- 4H-SiC in P63mc, vacancy of Si next to interstitial O, on the quasi-cubic site of Si, net spin 1 μB at charge -1 and 0 μB at charge -2, in a metastable form at charge -1: DD-r2SCAN + one-dimensional multiphonon theory with HSE06 coupling (remark: the same atoms are lower as another defect; such values missed their lab check badly, and real capture can be far faster) direct multiphonon capture cross-section at 300 K (electron capture at charge -1) 2.1e-17 cm²
- silicon-I, complex formed by substitutional Sb and substitutional C (SbSi–CSi), N↑ − N↓ equivalent to 0 μB at q = +1 and 1 μB at q = 0: HSE06 + one-dimensional multiphonon theory (remark: the pair isn't bound at some charges; from an extrapolated curve; such values missed their lab check badly, and real capture can be far faster) direct multiphonon capture cross-section at 300 K (hole capture at charge 0) 8.3e-17 cm², direct multiphonon capture cross-section at 150 K (hole capture at charge 0) 1.4e-17 cm², direct multiphonon capture cross-section at 450 K (hole capture at charge 0) 1.7e-16 cm², direct multiphonon capture coefficient at 300 K (hole capture at charge 0) 1.3e-09 cm³/s, activation energy of the capture cross-section near 300 K (hole capture at charge 0) 0.06 eV
- zinc blende gallium arsenide, Na on the Ga site (NaGa), N↑ − N↓ equivalent to 1 μB at q = -1 and 0 μB at q = -2: HSE06 + one-dimensional multiphonon theory (remark: from an extrapolated curve; such values missed their lab check badly, and real capture can be far faster) direct multiphonon capture cross-section at 300 K (hole capture at charge -2) 3.4e-14 cm², direct multiphonon capture cross-section at 150 K (hole capture at charge -2) 6.4e-15 cm², direct multiphonon capture cross-section at 450 K (hole capture at charge -2) 5.9e-14 cm², direct multiphonon capture coefficient at 300 K (hole capture at charge -2) 5.2e-07 cm³/s, activation energy of the capture cross-section near 300 K (hole capture at charge -2) 0.05 eV
- wurtzite gallium nitride, complex formed by the Ga vacancy and Be on the Ga site (VGa–BeGa), N↑ − N↓ equivalent to 2 μB at q = -2 and 1 μB at q = -3: HISS + one-dimensional multiphonon theory with HSE06 coupling (remark: the pair isn't bound at some charges; such values missed their lab check badly, and real capture can be far faster) direct multiphonon capture cross-section at 300 K (electron capture at charge -2) 8.6e-22 cm²
- bixbyite In2O3 in Ia-3, Se on O's site, net spin 1 μB at charge +5 and 0 μB at charge +4: r2SCAN + one-dimensional multiphonon theory with HSE06 coupling (remark: it has rearranged away from the named sites; one charge is never the lowest (negative U); an unsure charge correction; one charge would lose its carrier to a band; from an extrapolated curve; other routes probably dominate; such values missed their lab check badly, and real capture can be far faster) direct multiphonon capture cross-section at 300 K (electron capture at charge +5) 2e-20 cm²
- α-quartz silica in P3221, complex formed by an interstitial H atom and Sn on the Si site (H_i–Sn_Si), N↑ − N↓ equivalent to 1 μB at q = 0 and 0 μB at q = -1: r2SCAN + one-dimensional multiphonon theory with HSE06 coupling (remark: it has rearranged away from the named sites; the carrier changes its orbital on the way; from an extrapolated curve; other routes probably dominate; such values missed their lab check badly, and real capture can be far faster) direct multiphonon capture cross-section at 300 K (hole capture at charge -1) 7.8e-22 cm²
- monoclinic hafnia, complex formed by N on the O site and N on the O site (NO–NO), 3-fold Hf-coordinated O site (mean distance 2.08 Å) and 3-fold Hf-coordinated O site (mean distance 2.08 Å), total magnetic moment 1 μB for q = +1 and 0 μB for q = 0: HSE06 + one-dimensional multiphonon theory (remark: it has rearranged away from the named sites; one charge is never the lowest (negative U); other routes probably dominate; such values missed their lab check badly, and real capture can be far faster) direct multiphonon capture cross-section at 300 K (electron capture at charge +1) 1.2e-21 cm², direct multiphonon capture cross-section at 150 K (electron capture at charge +1) 3.6e-22 cm², direct multiphonon capture cross-section at 450 K (electron capture at charge +1) 6e-21 cm², direct multiphonon capture coefficient at 300 K (electron capture at charge +1) 1.1e-14 cm³/s, activation energy of the capture cross-section near 300 K (electron capture at charge +1) 0.08 eV
- beta-silicon nitride in P63/m, complex formed by Ti on the Si site and C on the Si site (TiSi–CSi), total spin moment of 1 μB in the -1 charge state and 0 μB in the -2 charge state, with a metastable structure in the -1 charge state: DD-r2SCAN + one-dimensional multiphonon theory with HSE06 coupling (remark: the spin is unsure; a lower electronic state was found; from an extrapolated curve; other routes probably dominate; such values missed their lab check badly, and real capture can be far faster) direct multiphonon capture cross-section at 300 K (hole capture at charge -2) 5.8e-23 cm²
- HfZrO4 (HZO) in Pc, C on the O site (CO), before capture: O site, 2 Hf + 2 Zr at d̄ = 2.19 Å, after capturing an electron: O site, 2 Hf + 2 Zr at d̄ = 2.19 Å, M = 0 μB (q = +4), 1 μB (q = +3), metastable at q = +3: HSE06 + one-dimensional multiphonon theory (remark: it has rearranged away from the named sites; from an extrapolated curve; near or past the s-wave limit, so it only shows fast capture; such values missed their lab check badly, and real capture can be far faster) direct multiphonon capture cross-section at 300 K (electron capture at charge +4) 1.4e-12 cm², direct multiphonon capture cross-section at 150 K (electron capture at charge +4) 2.7e-12 cm², direct multiphonon capture cross-section at 450 K (electron capture at charge +4) 8.8e-13 cm², direct multiphonon capture coefficient at 300 K (electron capture at charge +4) 1.2e-05 cm³/s, activation energy of the capture cross-section near 300 K (electron capture at charge +4) -0.03 eV
- InGaZnO4 in P2/m, Al on Ga's site next to a vacancy of Zn, with its cations ordered, net spin 1 μB at charge -1 and 0 μB at charge -2: DD-r2SCAN + one-dimensional multiphonon theory with HSE06 coupling (remark: one charge is never the lowest (negative U); the carrier changes its orbital on the way; from an extrapolated curve; near or past the s-wave limit, so it only shows fast capture; such values missed their lab check badly, and real capture can be far faster) direct multiphonon capture cross-section at 300 K (hole capture at charge -2) 4.7e-14 cm²
- wurtzite zinc oxide, P on the O site (PO), total spin moment of 0 μB in the +5 charge state and 1 μB in the +4 charge state, with a metastable structure in the +5 charge state: HISS + one-dimensional multiphonon theory with HSE06 coupling (remark: it has rearranged away from the named sites; the same atoms are lower as another defect; one charge is never the lowest (negative U); an unsure charge correction; from an extrapolated curve; near or past the s-wave limit, so it only shows fast capture; such values missed their lab check badly, and real capture can be far faster) direct multiphonon capture cross-section at 300 K (electron capture at charge +5) 2.3e-11 cm²
- anatase titanium dioxide in I41/amd, Bi on the Ti site (BiTi), N↑ − N↓ equivalent to 1 μB at q = 0 and 0 μB at q = -1: r2SCAN + one-dimensional multiphonon theory with HSE06 coupling (remark: one charge is never the lowest (negative U); from an extrapolated curve; other routes probably dominate; depends on where the coupling is taken; such values missed their lab check badly, and real capture can be far faster) direct multiphonon capture cross-section at 300 K (electron capture at charge 0) 8.7e-19 cm²
- monoclinic gallium(III) oxide, complex formed by the Ga vacancy and F on the O site (VGa–FO), 4 O around the Ga site (mean 1.84 Å) and 3 Ga around the O site (mean 1.91 Å), M = 1 μ_B for charge -1, 0 μ_B for charge -2, charge -2 in its metastable form: r2SCAN + one-dimensional multiphonon theory with HSE06 coupling (remark: such values missed their lab check badly, and real capture can be far faster) direct multiphonon capture cross-section at 300 K (electron capture at charge -1) 5.2e-18 cm²
- 3C-gallium phosphide, Hf on the Ga site (HfGa), N↑ − N↓ equivalent to 0 μB at q = +1 and 1 μB at q = 0: HSE06 + one-dimensional multiphonon theory (remark: from an extrapolated curve; other routes probably dominate; such values missed their lab check badly, and real capture can be far faster) direct multiphonon capture cross-section at 300 K (electron capture at charge +1) 1.1e-22 cm², direct multiphonon capture cross-section at 150 K (electron capture at charge +1) 3.9e-24 cm², direct multiphonon capture cross-section at 450 K (electron capture at charge +1) 2.3e-21 cm², direct multiphonon capture coefficient at 300 K (electron capture at charge +1) 2.1e-15 cm³/s, activation energy of the capture cross-section near 300 K (electron capture at charge +1) 0.18 eV
- sapphire (aluminum oxide), complex formed by the O vacancy and C on the Al site (VO–CAl), N↑ − N↓ equivalent to 2 μB at q = -1 and 1 μB at q = -2: r2SCAN + one-dimensional multiphonon theory with HSE06 coupling (remark: the same atoms are lower as another defect; it has rearranged away from the named sites; depends on where the coupling is taken; such values missed their lab check badly, and real capture can be far faster) direct multiphonon capture cross-section at 300 K (electron capture at charge -1) 1.5e-22 cm²
- zinc blende boron nitride, B self-interstitial (B_i), N↑ − N↓ equivalent to 1 μB at q = 0 and 0 μB at q = -1: HISS + one-dimensional multiphonon theory with HSE06 coupling (remark: such values missed their lab check badly, and real capture can be far faster) direct multiphonon capture cross-section at 300 K (electron capture at charge 0) 5.7e-20 cm²
- wurtzite aluminum nitride, complex formed by an interstitial H atom and Mg on the Al site (H_i–Mg_Al), N↑ − N↓ equivalent to 1 μB at q = +1 and 0 μB at q = 0: r2SCAN + one-dimensional multiphonon theory with HSE06 coupling (remark: one charge would lose its carrier to a band; such values missed their lab check badly, and real capture can be far faster) direct multiphonon capture cross-section at 300 K (hole capture at charge 0) 3.5e-18 cm²
- C (carbon) in Fd-3m, nitrogen–vacancy centre (VC–NC), N↑ − N↓ equivalent to 2 μB at q = -1 and 1 μB at q = -2: HISS + one-dimensional multiphonon theory with HSE06 coupling (remark: from an extrapolated curve; other routes probably dominate; such values missed their lab check badly, and real capture can be far faster) direct multiphonon capture cross-section at 300 K (electron capture at charge -1) 3.9e-21 cm²